Calculated properties

1. Mg2OSe (Pmmn), Mg vacancy, site 2a at 0.25 0.25 0.17, in the growth that favours it most: r²SCAN with HSE06 band edges (remark: further charges may be stable) ΔHf (EF = E_VBM + Eg/2) -0.06 eV
2. MgSc2O4 (Fd-3m, No. 227), (100) slab, terminated by a half-occupied layer of Mg, with Sc2O4 beneath: r2SCAN displacement of surface magnesium atoms away from the middle of the slab -1.02 Å
3. Ag2HgSnTe3S (Cm, No. 8), Sr incorporated on the Ag sublattice (Sr(Ag)), optimal growth conditions for forming the defect: r²SCAN+rVV10 with HSE06 band edges defect formation energy at the valence band maximum (q = +1) 1.38 eV, defect formation energy at the valence band maximum (q = 0) 1.92 eV
4. Y2V2O7 (P-1, No. 2), (01-1) slab, O-terminated, with 2 V beneath: r²SCAN+U surface formation energy 0.90 J/m2
5. MgHfN2 (R-3m, No. 166), (10-14) slab, MgHfN2-terminated, with MgHfN2 beneath: r2SCAN surface formation energy 1.36 J/m2
6. ZnO (P63mc), interstitial O: r²SCAN with HSE06 band edges unpaired electron number in the q = +1 state 1, unpaired electron number in the q = 0 state 0.00
7. D019 Mn3Ga (P63/mmc), dilute Sn solute: r2SCAN (remark: it replaces Ga) heat of solution ΔH_sol at the solubility limit 0.25 eV, solute-induced volume change 8.8 Å³ per solute atom
8. huntite-type HoAl3(BO3)4, (01-12) slab, O-terminated, with HoBO (out of HoAlB2O2) and O beneath, from the bulk band edges: r2SCAN (remark: 4f levels left out) valence band maximum below the vacuum level 7.58 eV
9. theta-Al2O3 (C2/m, No. 12), N incorporated on the O sublattice next to Si incorporated on the Al sublattice (N(O)–Si(Al)): HSE06 total magnetization for charge state q = +2 0 μB, total magnetization for charge state q = +1 1 μB, total magnetization for charge state q = 0 0 μB
10. MgV2O6 (C2/c, No. 15), (100) slab, O-terminated, with O, V and O beneath, from the bulk band edges: r2SCAN EA 6.46 eV
11. hcp Tl, (0001) slab, Tl-terminated, with Tl beneath: r2SCAN vacuum work function 3.64 eV [experiment: Tl (P63/mmc): work function = 3.8 eV (photoelectric)]
12. Zr3GeO8 (I-42m, No. 121), Ge-on-Zr antisite defect (Ge(Zr)), Wyck. 4d, x/a = 0, y/b = 0.5, z/c = 0.25: r²SCAN with HSE06 band edges (remark: further charges may be stable) unpaired electron number in the q = +3 state 1, unpaired electron number in the q = 0 state 0.00, unpaired electron number in the q = -2 state 0.00
13. CrCoRh6 (P4/mmm), neutral Rh vacancy, site 2f at 0 0.5 0, Rh-rich: r2SCAN change in total magnetic moment 0.1 μB
14. CuAu-I InAlAs2, As-on-Al antisite defect (As(Al)), optimal growth conditions for forming the defect: r²SCAN+rVV10 with HSE06 band edges defect formation energy at the valence band maximum (q = +2) 0.43 eV, defect formation energy at the valence band maximum (q = +1) 0.68 eV, defect formation energy at the valence band maximum (q = 0) 1.35 eV, defect formation energy at the valence band maximum (q = -1) 3.13 eV, defect formation energy at the valence band maximum (q = -2) 4.95 eV
15. Ca2PdO4 (Pbam, No. 55), (010) slab, O-terminated, with Pd beneath, from the bulk band edges: HSE06 EA 4.99 eV
16. monoclinic HfO2 (P21/c), W on Hf's site next to Y on Hf's site: r2SCAN ΔE relative to the closest pair (lowest found, q = +1, d = 4.54 Å) 0.29 eV
17. beta-PdH, (110) slab, PdH-terminated, with PdH beneath: r2SCAN surface formation energy 1.14 J/m2
18. Y2VO5 (C2/c, No. 15), neutral O monovacancy (v(O)), at (0.19, 0.16, 0.67), Wyckoff 8f, μ_O at the O-rich limit: r²SCAN+U defect formation energy 5.24 eV
19. GaN (P63mc), O migration by the interstitial mechanism, wurtzite, charge 0: r2SCAN 2D migration barrier in the (0 0 1) plane 1.80 eV, three-dimensional diffusion barrier (upper limit) 1.83 eV
20. Zn2Si2As3P (C2, No. 5), neutral P monovacancy (V(P)), P-rich conditions: r2SCAN defect formation energy 3.37 eV
21. Ca2Al2O5 (Fmmm, No. 69), Ca monovacancy (V(Ca)): r²SCAN with HSE06 band edges (remark: further charges may be stable) 0–0 transition energy for electron capture starting from charge state -1 3.76 eV, structural relaxation energy after a defect of charge -1 captures an electron 1.10 eV, average phonon energy for electron capture in charge state -1 70 meV, lower bound on the Huang–Rhys factor S for electron capture in charge state -1 15.7, classical nonradiative multiphonon (NMP) barrier for electron capture in charge state -1 1.61 eV, peak emission energy Eem for electron capture at charge -1 (if radiative) 2.66 eV
22. Al17O21N3 (P1, No. 1), S incorporated on the N sublattice (S(N)), Wyck. 1a, frac. coords. 0.48 0.24 0.51: HSE06 (remark: further charges may be stable) transition level ε(0/+) measured from the VBM 4.65 eV, transition level ε(0/+) measured down from the CBM 1.21 eV, transition level ε(-/0) measured from the VBM 5.12 eV, transition level ε(-/0) measured down from the CBM 0.75 eV
23. Ba3WO6 (R-3, No. 148), (21-34) slab, Ba-terminated, with Ba2O6 beneath: r2SCAN position of filled surface states above the valence band edge 0.21 eV, directionally averaged tensile surface stress 0.1 N/m
24. RbZn2(BO3)Cl2 (R32, No. 155), Be incorporated on the B sublattice (Be(B)), optimal growth conditions for forming the defect: r²SCAN with HSE06 band edges (remark: further charges may be stable) ΔHf (EF = E_VBM + Eg/2) 1.47 eV
25. Sr5AgGa2 (I4/mcm), (110) surface, ending in 2 Sr over Ga: r2SCAN vacuum work function 2.58 eV
26. Zn2SeS (P-4m2, No. 115), (112) slab, Zn2SeS-terminated, with Zn2SeS beneath: r2SCAN surface formation energy 0.47 J/m2
27. C3H6MnN4O4 (Pca21), (010) surface, ending in N over N and N: r²SCAN+rVV10 sphere-integrated magnetisation of the outermost manganese atoms 4.12 μB
28. PtIn6Ge2O9 (Fm-3m, No. 225), Cr incorporated on the Pt sublattice (Cr(Pt)), optimal growth conditions for forming the defect: r²SCAN with HSE06 band edges defect formation energy at the valence band maximum (q = +1) 3.42 eV, defect formation energy at the valence band maximum (q = 0) 4.12 eV, defect formation energy at the valence band maximum (q = -1) 5.01 eV, defect formation energy at the valence band maximum (q = -2) 8.10 eV
29. CaGe2O5 (P-1, No. 2), Fe incorporated on the Ge sublattice (Fe(Ge)), 1b position, fractional coordinates 0, 0, 0.5, optimal growth conditions for forming the defect: r²SCAN with HSE06 band edges defect formation energy at the valence band maximum (q = +1) -0.16 eV, defect formation energy at the valence band maximum (q = 0) 1.10 eV, defect formation energy at the valence band maximum (q = -1) 3.43 eV, defect formation energy at the valence band maximum (q = -2) 8.23 eV
30. CaCoN (P42/mmc), (101) surface, ending in half a plane of Co over Ca, from the bulk band edges: r2SCAN EA 2.42 eV
31. Sc3Zn5 (I4/mmm, No. 139), (101) slab, terminated by a half-occupied layer of Sc, with Zn and Sc beneath: r2SCAN surface formation energy 1.50 J/m2
32. TiCuSn (P63mc, No. 186): r2SCAN absolute local spin moment on Ti including SOC 0.43 μB